formula & symmetry & system & theory & result \\
\hline
orthorhombic Y$_2$CoRu$_3$P$_4$ & C222 & - & DFT (r2SCAN) & mean density of states in a window of roughly ±0.4 eV centred on E$_F$ 0.470 states/eV per atom; Γ-point frequency of the computational cell's topmost phonon branch 420.2 cm-1; enthalpy of mixing ΔH$_{mix}$ from the I4/mmm end members YCo$_2$P$_2$ and YRu$_2$P$_2$ 39.50 meV per atom \\
monoclinic Ga$_4$Al$_4$P$_3$As$_5$ & Cm & at the lattice parameters of In$_4$Al$_4$P$_3$As$_5$ & DFT (r2SCAN) & calculated E$_g$ 1.19 eV \\
trigonal Ca$_2$TeCl$_2$ & P-3m1 & - & DFT (r2SCAN) & frequency of the lowest Γ-point optical mode (negative values denote imaginary frequencies) 109.3 cm-1; isotropic average of the lattice thermal conductivity tensor at 300 K 1.763 W m-1 K-1; κ$_L$ perpendicular to c at 300 K 1.747 W m-1 K-1; κ$_{ph}$ ∥ c at 300 K 1.794 W m-1 K-1; average lattice thermal conductivity of the isotopically pure crystal at 300 K 1.772 W m-1 K-1 \\
MgCdZn2S4 & P-42m & - & SevenNet-0 (machine-learned potential) & bulk modulus 61 GPa \\
rhombohedral Al$_2$B$_3$N$_5$ & R3m & external pressure of 20 GPa & GW (G0W0 from PBEsol) & calculated minimum direct energy gap 5.055 eV \\
monoclinic Li$_5$CuO$_4$ & C2/m & - & PBEsol+U & frequency of the lowest Γ-point optical mode (negative values denote imaginary frequencies) 242.0 cm-1 \\
cubic MgScAg$_4$ & F-43m & - & hybrid DFT (HSE06) & bulk modulus 81 GPa \\
orthorhombic Sc$_3$InY$_2$N$_6$ & Pmmm & - & DFT (r2SCAN) & heat of formation -1.70 eV per atom \\